Calculated properties

We ran rev-vdW-DF2 on the band of the torsion of OH bonded to Mo (the lower in wavenumber of 2 such; one mode per cell) at the reacting site after the step O-MoCl3(OH)* + H2O → O-MoCl2(OH)2* + HCl (earlier: MoCl5 binds at O-H and loses Cl as HCl, then H2O replaces the grafted group's Cl with OH, releasing HCl) on α-cristobalite SiO2(101) with a single-silanol density of 4.9 nm⁻² (in-plane cell area of 1.6 nm²) (remark: not checked against measurements; the product may have lower forms) and found that its infrared intensity per cell for polarization perpendicular to the surface is 42 km/mol. When the band of the N-H stretch of weakly hydrogen-bonded NH bonded to two Si (mixed with the antisymmetric N-H stretch of weakly hydrogen-bonded NH2 bonded to Hf and Si; one mode per cell) at the reacting site after the step N-H* + Hf(NMe2)4 → N-Hf(NMe2)3* + HNMe2 on β-Si3N4(0001) with 6.0 NH2/nm² and 6.0 NH/nm² (in-plane cell area of 1.5 nm²) is calculated with rev-vdW-DF2 (remark: not checked against measurements; the product may have lower forms), the infrared intensity per cell for polarization perpendicular to the surface is 2.3 km/mol. When the band of the rock of CH3 bonded to O (mixed with the O-C stretch of CH3 bonded to O; 2 modes per cell) at the reacting site after the step Si-H* + Hf(MeCp)2Me(OMe) → Si-Hf(MeCp)2(OMe)* + CH4 on (2×1)-reconstructed Si(100) surface with each dimer atom capped by a single H (in-plane cell area of 1.2 nm²) is calculated with DFT (PBEsol) (remark: not checked against measurements; the product may have lower forms), the infrared intensity per cell for polarization perpendicular to the surface is 8.9 km/mol. When the band of the symmetric Ru-C stretch of CH bonded to two C and Ru (one mode per cell) at the reacting site after the step RuCp2 → C10H9Ru* + H* (RuCp2 dissociates at a C-H bond of a ring) on Ru(0001) covered by a quarter monolayer of hcp-hollow O in a (2×2) structure (in-plane cell area of 1.0 nm²) is calculated with r2SCAN+rVV10 (remark: not checked against measurements; the product may have lower forms), the infrared intensity per cell for polarization perpendicular to the surface is 1.7 km/mol. When the band of the bend of OH bonded to Ga (the lower in wavenumber of 2 such; one mode per cell) at the reacting site before the step O-GaMe2* + H2O → O-GaMe(OH)* + CH4 (earlier: GaMe3 binds at O-H and loses Me as CH4) on a-InGaZnO4 surface at a coverage of 6.9 OH/nm² (in-plane cell area of 1.2 nm²) is calculated with DFT (PBEsol) (remark: not checked against measurements; one small patch, and a learned potential made the glass; noisy force constants), the infrared intensity per cell for polarization perpendicular to the surface is 19 km/mol. We ran r2SCAN+rVV10 on the band of the antisymmetric Ru-C stretch of CH bonded to two C and Ru (one mode per cell) at the reacting site after the step O-H* + Ru(EtCp)(dmpd) → O-Ru(EtCp)* + Hdmpd (dmpd = 2,4-dimethylpentadienyl) on HfO2(-111) (monoclinic, hydroxylated, terminal OH 2.3/nm², bridging OH 2.3/nm²) (in-plane cell area of 1.3 nm²) (remark: not checked against measurements; the product may have lower forms) and found that its infrared intensity per cell for polarization perpendicular to the surface is 0.2 km/mol.